{"compound": "HgZnS2", "space_group": "P3m1", "system": "Ag substituting for Hg (site 1 of 2), 1 in 8", "method": "PBEsol", "remark": "doubtful: the moment doesn't fit the electron count, so bands are partly filled on this k-mesh", "calculated electronic gap between occupied and empty levels [eV]": 0.000}